r2SCAN+rVV10 run on clean (111) surface of Ni, reaction Ti(NMe2)4 → Ti(NMe2)3* + NMe2* (dissociative adsorption), 0.83 nm² cell (remark: crowded by its periodic images) finished: Bader charge of the reacting Ti atom at the transition state = 1.92 e, Bader charge of the reacting N atom at the transition state = -1.09 e
r2SCAN+rVV10 run on pristine anatase TiO2(101), ligand transfer O* + CF4 → O-CF3* + F*, which hands F to a top Ti atom (originally bonded to 5 O), 1.55 nm² cell finished: Bader charge of the reacting Ti atom at the transition state = 2.38 e, Bader charge of the reacting O atom at the transition state = -1.05 e, Bader charge of the reacting C atom at the transition state = 2.50 e, Bader charge of the reacting F atom at the transition state = -0.63 e